DFT results

CoCp(CO)2 adsorbed on bare InP(110), intact molecule, surface coverage 0.68 nm^-2 by ωB97M-V//r²SCAN+rVV10 (remark: the same calculation in r2SCAN+rVV10 missed its lab check) → adsorbate binding energy Eb (more negative = stronger binding) -1.03 eV
Ru(C2H5)Cp(CO)2 adsorbed on Ru(0001) precovered with 7.5 CO per nm², cell cross-section 1.59 nm^2 by r²SCAN+rVV10//rev-vdW-DF2 (remark: the same calculation in rev-vdW-DF2 missed its lab check on clean surfaces) → adsorption energy ΔE_ads (exothermic negative) -2.93 eV, change in adsorbate binding energy from the clean surface (positive = weakened, negative = strengthened) 0.39 eV
HCOOH(ads) on bare β-phase Si3N4(0001), intact molecule, surface coverage 0.67 nm^-2 by rev-vdW-DF2//r²SCAN+rVV10 (remark: not checked against measurements; the surface is metastable, as it has a lower form; at best metastable, as a reacted form is lower in r2SCAN+rVV10) → adsorbate binding energy Eb (more negative = stronger binding) -2.55 eV
AlCl3 adsorbed on Al-terminated γ-TiAl(110) precovered with 17.5 Al per nm², cell cross-section 1.37 nm^2 by optB88-vdW//rev-vdW-DF2 (remark: the same calculation in rev-vdW-DF2 missed its lab check on clean surfaces) → adsorption energy ΔE_ads (exothermic negative) -1.58 eV, change in adsorbate binding energy from the clean surface (positive = weakened, negative = strengthened) 0.42 eV
SiH(NMe2)3 adsorbed on a free monolayer of WS2, intact molecule, surface coverage 0.72 nm^-2 by RPBE-D3//r²SCAN+rVV10 (remark: not checked against measurements) → adsorbate binding energy Eb (more negative = stronger binding) -0.70 eV
CoCp(CO)2 adsorbed on Si-terminated CoSi2(111) precovered with 8.1 H per nm², cell cross-section 1.49 nm^2 by rev-vdW-DF2 (remark: this method missed its lab check on clean surfaces; the layer has a lower arrangement that the search missed) → adsorption energy ΔE_ads (exothermic negative) -1.39 eV
CH3CHCH2/IrSi(011) (b < a < c setting, Si-terminated) with 15.3 Si/nm² preadsorbed, cell cross-section 1.57 nm^2 by r²SCAN+rVV10//rev-vdW-DF2 (remark: the same calculation in rev-vdW-DF2 missed its lab check on clean surfaces; the surface itself rearranges; the layer is metastable) → adsorption energy ΔE_ads (exothermic negative) -1.98 eV, change in adsorbate binding energy from the clean surface (positive = weakened, negative = strengthened) -0.54 eV
SiH3N(CH3)2 on Si-terminated Mo3Si(110) with 3.7 preadsorbed N(CH3)2 per nm², cell cross-section 1.35 nm^2 by optB88-vdW//rev-vdW-DF2 (remark: the same calculation in rev-vdW-DF2 missed its lab check on clean surfaces; the layer rearranges into a higher form than its reference, and a lower one may exist; the search may have missed a lower arrangement of the layer) → adsorption energy ΔE_ads (exothermic negative) -1.37 eV, change in adsorbate binding energy from the clean surface (positive = weakened, negative = strengthened) 0.73 eV
SiMe3(NHSiMe3) adsorbed on hydroxylated monoclinic HfO2(-111), with 2.3 terminal OH, 2.3 bridging OH and 2.3 H2O per nm², coverage 0.76 per nm², intact by rev-vdW-DF2//r²SCAN+rVV10 (remark: not checked against measurements) → adsorbate binding energy Eb (more negative = stronger binding) -0.82 eV
HNMe2 adsorbed on GaAs(100)-(2×2), ending in As dimers with one H each, intact molecule, surface coverage 0.78 nm^-2 by rev-vdW-DF2//r²SCAN+rVV10 (remark: not checked against measurements) → adsorbate binding energy Eb (more negative = stronger binding) -0.48 eV
RuH2(PF3)4 on Al-terminated RuAl(100) with 2.5 preadsorbed CH3 per nm², cell cross-section 1.61 nm^2 by rev-vdW-DF2 (remark: this method missed its lab check on clean surfaces; an adsorbed state may be short-lived) → adsorption energy ΔE_ads (exothermic negative) -0.79 eV
NH3 on (010)-oriented ScSi with a mixed Sc/Si terminating layer (crystal axes chosen so that c < a < b) by optB88-vdW//rev-vdW-DF2 (remark: the same calculation in rev-vdW-DF2 missed its lab check) → adsorption energy ΔE_ads (exothermic negative) -1.05 eV